In-on-Hf substitutional defect near the amorphous HfO2/amorphous InGa3Zn2O8 heterointerface, interface 2, depth 2.2 Å into a-HfO2, 6 oxygen neighbors / TASK (remark: one site in one model; the glass itself may hold the carrier; involves a charge at which the stack's own anions bond to each other; the same calculation in HSE06 missed its lab check) / (+1/-1) charge transition level above the a-InGa3Zn2O8 VBM: 0.11 eV